Simulation summary

Q: What does LDA give for the (112̄0) facet of YAgF₄ (R3̄m, #166) (7.9-Å-thick slab) (remark: doubtful: it includes the strain energy of another functional's geometry)?
A: The surface energy is 0.72 J/m².

Task: estimate the MACE-MPA-0 (machine-learned potential) result for the (001) facet of Sc₂GaN₃ (I4/mmm, #139) (13.2-Å-thick slab).
Answer: surface energy 1.08 J/m²

Q: What does PBEsol give for the (110) surface of MoGeSi (I4mm) (9.2 Å film)?
A: The surface energy is 2.17 J/m².

Q: What does MACE-MPA-0 (machine-learned potential) give for the (110) facet of rock-salt zinc monoxide (7.7-Å-thick slab)?
A: The surface energy is 1.44 J/m².

Q: What does SevenNet-l3i5 (machine-learned potential) give for the (110) facet of AlN (aluminium nitride) (Fm3̄m, #225) (8.6-Å-thick slab)?
A: The surface energy is 3.03 J/m².

Task: estimate the PBE result for the (010) facet of beta-tungsten diphosphide (16.7-Å-thick slab) (remark: doubtful: it includes the strain energy of another functional's geometry).
Answer: surface energy 1.41 J/m²

Q: What does r2SCAN give for the (001) facet of MoCo₂B₄ (Immm, #71) (18.5-Å-thick slab)?
A: The surface energy is 2.53 J/m².

Q: What does PBEsol give for the (100) facet of InAl₃As₄ (I4/mmm, #139) (8.1-Å-thick slab)?
A: The surface energy is 0.54 J/m².

Q: What does r2SCAN give for the (110) facet of CsTlClI (P4mm, #99) (13.7-Å-thick slab)?
A: The surface energy is 0.09 J/m².

Task: estimate the LDA result for the (11-20) surface of ScAlO3 (R3c) (5.1 Å film) (remark: doubtful: it includes the strain energy of another functional's geometry).
Answer: surface energy 1.74 J/m²

Q: What does PET-MAD-S 1.6 (machine-learned potential) give for the (112̄0) facet of GaAlN₂ (P3m1, #156) (9.4-Å-thick slab)?
A: The surface energy is 2.18 J/m².

Task: estimate the PET-OMat-S (machine-learned potential) result for the (0001) surface of 4H-Ag (P63/mmc) (11.7 Å film).
Answer: surface energy 0.69 J/m²
Experimentally, Ag (Fm-3m) has a mean surface energy of 1.1 J/m² (solid-vapour, at the melting point).

Task: estimate the PET-OMat-S (machine-learned potential) result for the (100) facet of Si₂CGe (Pmn2₁, #31) (8.4-Å-thick slab).
Answer: surface energy 0.60 J/m²

Task: estimate the PBE result for the (110) surface of Al3PN2 (Cmc21) (15.1 Å film).
Answer: surface energy 1.20 J/m²

Task: estimate the PET-OMat-S (machine-learned potential) result for the (11-20) surface of NiAs-type CrSb (P63/mmc) (4.0 Å film).
Answer: surface energy 0.73 J/m²

Task: estimate the RPBE result for the (001) facet of beta-tin elemental silicon (7.2-Å-thick slab).
Answer: surface energy 0.82 J/m²
Experiment gives Si (Fd-3m) a surface energy of 1.23 J/m² ({111} implied).

Task: estimate the PBEsol result for the (101̄0) facet of Ru₂B₃ (P6₃/mmc, #194) (5.0-Å-thick slab).
Answer: surface energy 2.89 J/m²

Q: What does PBE give for the (100) facet of RbHg₂ (Imma, #74) (10.6-Å-thick slab) (remark: doubtful: it includes the strain energy of another functional's geometry)?
A: The surface energy is 0.19 J/m².

Q: What does PBEsol give for the (112̄0) facet of CdI2-type palladium ditelluride (8.1-Å-thick slab)?
A: The surface energy is 0.76 J/m².

Q: What does PBE give for the (110) surface of Ca3BN3 (P4/mmm) (12.5 Å film) (remark: doubtful: it includes the strain energy of another functional's geometry)?
A: The surface energy is 0.65 J/m².

Task: estimate the LAK result for the (010) surface of HfZrO4 (P21/m) (7.1 Å film) (remark: doubtful: it includes the strain energy of another functional's geometry).
Answer: surface energy 1.26 J/m²

Task: estimate the PET-OMat-S (machine-learned potential) result for the (110) facet of GeSiO₄ (C222₁, #20) (15.2-Å-thick slab).
Answer: surface energy 0.92 J/m²

Q: What does PET-OMat-S (machine-learned potential) give for the (010) facet of WPtNi (Imm2, #44) (3.8-Å-thick slab)?
A: The surface energy is 2.69 J/m².

Task: estimate the r²SCAN+rVV10 result for the (112̄0) facet of Al₂CO (aluminium monoxycarbide) (P6̄m2, #187) (6.9-Å-thick slab) (remark: doubtful: it includes the strain energy of another functional's geometry).
Answer: surface energy 1.54 J/m²